At the r²SCAN level, the (11-20) facet of In2Ga2AlP5 (indium gallium aluminum phosphide) (space group R3m, no. 160) (d_slab = 6.0 Å) shows an ionization potential of 5.6 eV.

At the PBE level, the polar orthorhombic ZrO2(100) surface (d_slab = 10.4 Å) shows an ionization potential of 7.3 eV.

According to HSE06@PBE, the zircon-type HfSiO4(110) surface (d_slab = 4.7 Å) has an ionization potential of 9.1 eV.

At the PBE level, the Ge-III(001) surface (film thickness: 10.7 Å, termination: H) shows an ionization potential of 5.1 eV.

At the HSE06@PBE level, a (0001)-oriented film of CO2 (roughly 8 Å in thickness, outermost O sites occupied by Se) shows an ionization potential of 5.7 eV.

At the PBE+D3 level, the SiO2(010) surface (space group Pna2_1, no. 33) (d_slab = 10.7 Å) shows an ionization potential of 8.1 eV. Experiment gives SiO2 (amorphous) an ionisation energy of 9.4 eV.

At the RPBE+D3 level, a 2D slab of As2Se3 shows an ionization potential of 5.1 eV.

At the revTPSS level, the B1 LiCl(001) surface (d_slab = 7.6 Å) shows an ionization potential of 7.1 eV.

According to HSE06@PBE, the (100) surface of SnSi2C3 (space group Imm2) (9.7 Å film) has an ionization potential of 5.6 eV.

According to PBEsol, the chalcopyrite ZnSnAs2(110) surface (d_slab = 8.3 Å) has an ionization potential of 4.9 eV.

According to PBE+D3, the rock salt ZnO(001) surface (space group Fm-3m, no. 225) (d_slab = 13.0 Å) has an ionization potential of 5.2 eV. In the lab, ZnO (P63mc) shows an ionisation energy of 7.92 eV.

At the r²SCAN level, the GeZrO4(010) surface (space group Cmmm, no. 65) (d_slab = 13.4 Å) shows an ionization potential of 7.7 eV.

At the HSE06 level, the (100) facet of LiGaO2 (lithium gallium oxide) (space group Pna2_1, no. 33) (d_slab = 5.4 Å) shows an ionization potential of 7.1 eV.

According to PBE, the (010) facet of Ta2O5 (tantalum oxide) (space group Cmmm, no. 65) (d_slab = 6.5 Å) has an ionization potential of 5.6 eV.

At the PW91 level, the (110) facet of InAl2N3 (indium aluminum nitride) (space group Cmc2_1, no. 36) (d_slab = 4.9 Å) shows an ionization potential of 4.9 eV.

At the PBEsol level, the ordered AlAs0.5Sb0.5(11-20) surface (space group R3m, no. 160) (d_slab = 10.5 Å) shows an ionization potential of 5.0 eV.

At the PBE+D3 level, the In3AsSb2(010) surface (space group Imm2, no. 44) (d_slab = 13.8 Å) shows an ionization potential of 4.5 eV.

According to r²SCAN, a (110) film of AlAs (about 12 Å thick) has an ionization potential of 5.6 eV.

At the vdW-DF-C09 level, a sheet of CdGeI4 (space group Pm) (3 layers) shows an ionization potential of 5.9 eV.

According to PBE, a 2D slab of Sb2Te3 has an ionization potential of 5.0 eV.

At the PBEsol+D3(BJ) level, the rock salt MgTe(110) surface (d_slab = 8.4 Å) shows an ionization potential of 4.9 eV.

At the LDA level, a 2D slab of SnSb2Te4 shows an ionization potential of 5.1 eV.

At the LDA level, neutral antisite S on the W sublattice in a sheet of WS2 (tungsten sulfide) (simulation box of 36 atoms) shows an ionization potential of 5.5 eV.

At the r2SCAN+D3(BJ) level, a 2D slab of ordered GaTe0.25Se0.75 (space group Cm, no. 8) (layer count 2) shows an ionization potential of 5.4 eV.